First-principles data

According to r2SCAN+rVV10, SbSi2Te4 (C2/m) has an enthalpy of formation of 0.1 eV per atom.
According to G0W0 from r2SCAN, V2O5 (divanadium pentoxide) (Pnma) has a smallest direct bandgap in single-shot GW (G₀W₀) with spin–orbit effects of 3.94 eV and a computed direct QP gap minus fundamental QP gap (G_0W_0, SOC included) of 0.16 eV.
According to r2SCAN+U, Mn3Sr4O10 (Cmce) has a computed minimum direct band gap of 2.60 eV.
According to HSE06, KNF5 (P-1) has a computed minimum direct band gap of 4.53 eV.
According to r2SCAN, the (101) surface plane of CrZrSi (Pnma) has a workfunction of 3.6 eV.
At the r2SCAN level, Sc4PS2 (Cmcm) shows an elongation of the Wulff shape of 1.04, a flatness of the equilibrium crystal habit of 1.034, a dominant facet family's share of the equilibrium crystal shape (ECS) area of 39 %, a surface energy weighted by Wulff facet area fractions of 1.00 J m-2, a formation energy of a 5 nm nanoparticle of -1.537 eV per atom and an equilibrium morphology sphericity of 0.90.
According to HSE06, GaIn7O12 (C2/c) has a computed minimum direct band gap of 2.69 eV.
At the r2SCAN level, Al4PtOs3 (Pmmm) shows a ρ of 13.34 g/cm³, an energy relative to competing phases of 16 meV/atom, a crystal binding energy relative to isolated atoms of 6.21 eV per atom and a Fermi-level density of states of 0.53 per eV per atom.
At the DD-r2SCANH with spin-orbit coupling level, Sb4Te3Se3 (Pmc21) shows a computed bandgap of 0.9 eV. In experiments on Sb2Se1.5Te1.5 (alloy), the optical gap is 0.09 eV (optical properties).
At the r2SCAN level, the (112) surface of Pr5Si3 (I4/mcm) shows a surface energy per unit area of 1.0 J m-2.
According to r2SCAN, Bi2PbO6 (P42/mnm) has a ρ of 8.92 g/cm³, an energy relative to competing phases of 61 meV/atom, a crystal binding energy relative to isolated atoms of 3.71 eV per atom and a Fermi-level density of states of 0.30 per eV per atom.
According to r2SCAN, Ti3NbAs2 (I4mm) has a ρ of 6.64 g/cm³, an energy relative to competing phases of 41 meV/atom, a crystal binding energy relative to isolated atoms of 5.20 eV per atom and a Fermi-level density of states of 0.57 per eV per atom.
According to r2SCAN, Zr3Y4O12 (P-1) has a modulus of rigidity (G) of 81 GPa and an elastic modulus (E) of 210 GPa.
According to r2SCAN, MgSc2N (P63/mmc) (no spin) has a V/N of 18 Å³ per atom.
At the r2SCAN level, MoHfO4 (Cmmm) shows a ρ of 7.77 g/cm³ and a crystal binding energy relative to isolated atoms of 6.72 eV per atom.
According to r2SCAN+rVV10, the (101) surface of LiGe2Te3 (Pnma) has a workfunction of 5.0 eV.
According to r2SCAN+U, the (01-11) surface plane of Cr8InY7Te8O48 (P-1) (remark: may be polar) has a surface energy per unit area of 1.3 J m-2.
According to r2SCAN, Al31NiO48 (P1) has a largest atomic magnetic moment of 0.84 Bohr magnetons, a saturation magnetic polarisation Js of 0.02 T and an energy by which FM order is favored over the best competing order of 528 meV per magnetic atom.
At the r2SCAN level, HgCu2Tm2 (P4/mbm) shows a V/N of 20 Å³ per atom.
At the r2SCAN level, AlIrZr (P-62m) shows a magnetization M of 0.0 μB per atom.
According to r2SCAN, a neutral O monovacancy in Ga7InO12 (P-1) has a change in net spin moment caused by a single vacancy of 0.00 Bohr magnetons.
According to HSE06, TbAs3Se6 (P21/m) (remark: 4f levels left out) has a computed bandgap of 0.9 eV.
At the RPA, on RPBE's structures level, the (010) surface of Ac2Ni2Hg (Cmmm) shows a RPA adsorption energy of CO of -1.63 eV.
According to r2SCAN+rVV10, V5TlSe8 (Cm) (remark: the magnetic order is undecided) has a magnetization M of 0.1 μB per atom.
At the r2SCAN level, interstitial He in NiAs-type AlP (P63/mmc) shows a He–host binding energy for a single guest atom of -2.21 eV, an effective volume of one added helium atom of 7.1 Å^3 and a change in total cell magnetisation on addition of one helium atom of 0.00 Bohr magnetons.
According to r2SCAN, Na2KAsO4 (I-42m) has an enthalpy of formation of -1.9 eV per atom.
According to r2SCAN+U, Hg15Cu32PbO64 (I-4) has a ρ of 8.41 g/cm³, an energy relative to competing phases of 63 meV/atom and a Fermi-level density of states of 0.11 per eV per atom.
According to r2SCAN, Mn6HoGe6 (P6/mmm) (remark: 4f moments left out) has a largest atomic magnetic moment of 2.45 Bohr magnetons, a saturation magnetic polarisation Js of 0.00 T, a Fermi-level spin polarization magnitude of 0.00 % and an energy by which FM order is favored over the best competing order of -19 meV per magnetic atom.
According to r2SCAN, the (110) surface plane of BeP2 (beryllium diphosphide) (I41/amd) has a surface energy per unit area of 1.1 J m-2.
According to the study of a defect in DD-RSH-CAM (with r2SCAN+rVV10's lattice and size correction), antisite I on the S sublattice in Ba2AsS3I (Pnma) has a donor ionisation energy EC − ED calculated with DD-RSH-CAM of 2.13 eV, an EA − E_VBM of the defect (DD-RSH-CAM) of 2.65 eV and a depth of the deepest CTL from the closest band edge (DD-RSH-CAM functional) of 2.00 eV.
According to r2SCAN+rVV10, BiIn2Te (P4/mmm) (remark: 80% if the elements aren't told apart) has a dominant facet family's share of the equilibrium crystal shape (ECS) area of 55 %.
At the LDA level, MoTaN (P4/nmm) shows a ρ of 13.51 g/cm³, an energy relative to competing phases of -5 meV/atom and a Fermi-level density of states of 0.24 per eV per atom.